With DFT (r2SCAN), we obtain for a nitrogen dopant on an oxygen site (N(O)) in monoclinic HfO₂ (space group P2₁/c) (on the O site with 3 Hf neighbours at a mean 2.08 Å, net spin 1 μB at charge +4 and 0 μB at charge +3, in a metastable form at charge +4) (remark: it has rearranged away from the named sites; one charge is never the lowest (negative U); from an extrapolated curve; such barriers missed their lab check, and real ones can be far lower) a Marcus activation energy for electron capture by the defect in charge state +4 of 1.72 eV.